Simulation summary

At the r2SCAN level, orthorhombic PdV12Si3 (Pmmm) shows a smallest vanadium–vanadium separation d_min of 2.28 Å, a minimum vanadium–silicon bond distance d_min of 2.59 Å and a minimum vanadium–palladium bond distance d_min of 2.62 Å.
At the r2SCAN level, tetragonal IrFe3 (P4/mmm) shows a small-sphere absorption in water over the 400–700 nm range of 13 μm²/μm³ and a small-sphere absorption in water over the 700–1350 nm range of 5.3 μm²/μm³.
According to r2SCAN, monoclinic GaNi2La2 (C2/c) has an interband contribution to ε_2 at 0.5 eV of 73, an interband contribution to ε_2 at 0.75 eV of 48, an interband contribution to ε_2 at 1 eV of 45, an interband contribution to ε_2 at 1.25 eV of 35, an interband contribution to ε_2 at 1.5 eV of 31 and an interband contribution to ε_2 at 2 eV of 22.
At the r2SCAN level, cubic RuCaSr2O6 (Fm-3m) shows a local magnetic moment on Ru of 1.08 μ_B and a local magnetic moment on O of 0.06 μ_B.
According to HSE06, cubic Mn4La3SrO12 (Im-3m) has a maximum absolute site-projected moment within Mn spheres of 3.29 μ_B.
According to r2SCAN shifted to the HSE06 gap, BiMg2VO6 (Pnma) has a direct-transition absorption onset at α = 1 × 10⁴ cm⁻¹ of 4.67 eV, a calculated absorption onset energy minus bandgap of 0.06 eV, a direct-transition absorption onset at α = 10 × 10⁴ cm⁻¹ of 4.79 eV, an α_dir(589 nm) of 0.00 per μm and an ideal PCE at 0.5 μm absorber thickness (direct transitions only) of 0.0 %.
At the r2SCAN level, Ni2Al9 (P21/c) shows an average atomic basin volume of nickel from Bader analysis of 29.7 Å^3 and an average atomic basin volume of aluminum from Bader analysis of 11.6 Å^3.
At the r2SCAN level, orthorhombic PtCuAsS2 (Cmc2_1) shows an As 4p PDOS per atom integrated over occupied states of 3.2, a DOS-weighted average of E − E_F over occupied As 4p states of -5.15 eV, a S 3p PDOS per atom integrated over occupied states of 4.6 and a DOS-weighted average of E − E_F over occupied S 3p states of -4.47 eV.
At the r2SCAN level, La3AcRu (C2/m) shows an unscreened Drude plasma energy of 2.26 eV, a lowest unscreened intraband plasma energy over electric-field directions of 2.13 eV, an energy of the lowest plasmon mode of 10.44 eV, a −Re(ε)/Im(ε) at a wavelength of 633 nm of 0.20, a solar absorptivity of the opaque material of 40 % and a luminous transmittance of a 10 nm thick film of 24 %.
According to r2SCAN, orthorhombic Co2VZr2 (Immm) has an elastic modulus c11 of 242 GPa, an elastic modulus c12 of 138 GPa, an elastic modulus c13 of 133 GPa, an elastic modulus c22 of 256 GPa, an elastic modulus c23 of 102 GPa and an elastic modulus c33 of 245 GPa.
At the r2SCAN+rVV10 level, monoclinic HfNaRbTe3 (C2/c) shows a Rb-site V_zz of -2.07 ×10²¹ V/m², a η of the EFG at Rb of 0.64, a magnitude of the Rb quadrupole coupling constant of 6.69 MHz, a highest-frequency Rb NQR line of 3.57 MHz, a Na-site V_zz of -0.44 ×10²¹ V/m² and a η of the EFG at Na of 0.07.
At the r2SCAN level, Y3Pt3In2Sn (Amm2) shows a bulk modulus K of 114 GPa.